Computed values

r2SCAN run on amorphous InGaZnO4 of low density (4.75 g/cm³), O atom (of a hydroxyl; neighbours Zn at 2.01 Å (which has 4 O), Ga at 2.15 Å (5 O), In at 2.30 Å (5 O); H at 0.993 Å; 0.99 Å from the defect) at interstitial H (charge +1; as a hydroxyl; nearest metals Zn at 2.5 Å, Ga at 2.6 Å, Zn at 2.6 Å, In at 2.6 Å and In at 2.8 Å) (remark: not checked against measurements; a learned potential made the glass; without the cell's charged background, about 0.2 eV higher per unit of positive charge; with the core hole its sign may differ) finished: initial-state O 1s binding-energy shift (relative to its element's mean in the defect-free film) = 1.58 eV, initial-state O 1s binding-energy shift (relative to the same atom without the defect) = 1.69 eV
PBEsol ΔSCF on r2SCAN+rVV10 geometries run on β-Si3N4(0001) (6.0 NH2/nm², 6.0 NH/nm²), surface Si atom (bonded to 3 N, and to Si of the adsorbate; 1.4 Å below the adsorbate-free surface's top heavy atom) beside reacted SiF2 (turned into F2H2NSi (with NH2 from the slab, on Si)), coverage 0.67 × 10¹⁴ cm⁻² (remark: its lab check passed, but had no case like this; other products may be lower) finished: core-level Si 2p3/2 binding energy (from the vacuum level of the adsorbate-free surface, calibrated to one measured line) = 104.35 eV, core-level Si 2p3/2 binding-energy shift (relative to the substrate's own line) = -0.20 eV
transition-state theory on r2SCAN+rVV10 run on a-Ta2O5 (4.7 OH/nm²), reaction O-H* + Hf(MeCp)2Me(OMe) → O-Hf(MeCp)2(OMe)* + CH4 (Hf(MeCp)2Me(OMe) = methoxo(methyl)bis(methylcyclopentadienyl)hafnium), surface cell area 1.27 nm², p = 10 Pa (remark: this method missed its lab check on sticking probabilities; one patch of a glass that a learned potential made; the adsorbed molecule has a nearly broken bond; the slab has a lower form) finished: log10 of the net rate per site in s⁻¹, ignoring competing reactions (150 °C) = 4.1, log10 of the net rate per site in s⁻¹, ignoring competing reactions (250 °C) = 4.1, log10 of the net rate per site in s⁻¹, ignoring competing reactions (350 °C) = 4.0, log10 of the net rate per site in s⁻¹, ignoring competing reactions (450 °C) = 3.7
r2SCAN run on cubic boron arsenide, H_i center, in the q = -1 charge state (remark: such values missed their lab check, which had only other elements) finished: initial-state B 1s binding-energy shift from the perfect crystal (one atom 1.2 Å from the defect's centre) = -1.42 eV, initial-state B 1s binding-energy shift from the perfect crystal (mean over 3 atoms 2.2 Å from the defect's centre) = -0.43 eV, initial-state B 1s binding-energy shift from the perfect crystal (mean over 5 atoms 3.9 Å from the defect's centre) = -0.32 eV, initial-state B 1s binding-energy shift from the perfect crystal (mean over 3 atoms 5.1 Å from the defect's centre) = -0.56 eV
RPBE//rev-vdW-DF2 run on ring → chain transition of a C6 cluster adsorbed on the (110) face of Mo, chain-C6: a chain of bare carbon atoms, ring-C6: a ring of bare carbon atoms (remark: the saddle has no imaginary mode on a rigid slab; the barrier may be too low, as DFT didn't follow the whole path) finished: activation barrier from the adsorbed reactant = 0.75 eV
harmonic transition-state theory on r2SCAN+rVV10//rev-vdW-DF2 run on *SiH2I → *SiHI + *H on NbSi2(10-12) (Si-terminated) (remark: the same calculation in rev-vdW-DF2 missed its lab check on barriers; further bonds break past the saddle) finished: log10 of the backward rate constant in s⁻¹ (300 °C, per site at unit coverages) = 9.4
r2SCAN molecular dynamics run on α-quartz SiO2(0001) with 9.7 geminal silanols per nm², recoil ejection of O from the surface, PKA: O with 2 O–Si bonds to the surface, depth from topmost atom: 1.51 Å, E_PKA = 12.93 eV, direction: outward normal, cell: 1.44 nm², temperature: 0 K, one trajectory finished: gain in potential energy (at 58.15 fs) = 10.77 eV, gain in potential energy (at 74.65 fs) = 10.14 eV, gain in potential energy (at 92.65 fs) = 10.70 eV
r2SCAN ΔSCF run on monoclinic hafnium oxide (P2_1/c), Si_Hf center, charge 0, atom: O with 3 Hf at 2.06 to 2.16 Å, 2.8 Å from the defect (remark: such values missed their lab check) finished: core-level O 1s binding-energy shift (relative to the same site in the perfect crystal) = -0.79 eV, core-level O 1s binding-energy shift (relative to the mean over O's sites in the perfect crystal) = -0.55 eV, initial-state part of the O 1s shift (relative to the same site in the perfect crystal) = -0.70 eV, final-state (screening) part of the O 1s shift (relative to the same site in the perfect crystal) = -0.09 eV
scalar-relativistic r2SCAN run on isolated N⁰–Rb⁰ atom pair, lowest electronic state found, interaction energy divided by the bare nuclear Coulomb repulsion (remark: not checked against measurements) finished: screening function (1 Å apart) = 0.0115, screening function (1.1 Å apart) = 0.00757, screening function (1.2 Å apart) = 0.00498, screening function (1.3 Å apart) = 0.00332, screening function (1.4 Å apart) = 0.00225, screening function (1.5 Å apart) = 0.00157
ωB97M-V/SMD//B3LYP-D4 with no outer waters run on [VO2(C4H4O6)(H2O)]- (solvent: water), distorted trigonal bipyramidal, singlet, ligand bound by 1 alcohol O and 1 carboxyl O, protonated at alcohol O and carboxyl O; ligand, in any protonation state: L-tartrate finished: Wiberg bond order from V to the ligand's alcohol O = 0.56, Wiberg bond order from V to the ligand's carboxyl O = 0.47, Wiberg bond order from V to oxo = 1.77, Wiberg bond order from V to water = 0.28
detailed balance with unit sticking on optB88-vdW//rev-vdW-DF2 run on N2O/Pt(111) adsorption system (remark: the same calculation in rev-vdW-DF2 missed its lab check on binding energies) finished: log10 of the desorption rate constant in s⁻¹ (200 °C) = 13.0, log10 of the desorption rate constant in s⁻¹ (300 °C) = 13.2, log10 of the desorption rate constant in s⁻¹ (400 °C) = 13.4
r2SCAN+rVV10 run on t-ZrO2 (112) slab in vacuum (P42/nmc, 8 cation layers), hkl for a 3.6 × 3.6 × 5.2 Å cell, ε_biax = +3%, bare (remark: this method missed its lab check; it may have no barrier to the lower form; only metastable) finished: change from the bulk in the spacing between cation layers 1 and 2 (counted from the surface, mean of both faces) = -21.9 %, change from the bulk in the spacing between cation layers 2 and 3 (counted from the surface, mean of both faces) = 11.1 %, change from the bulk in the spacing between cation layers 3 and 4 (counted from the surface, mean of both faces) = -5.4 %, change from the bulk in the spacing between cation layers 4 and 5 (counted from the surface, mean of both faces) = 1.5 %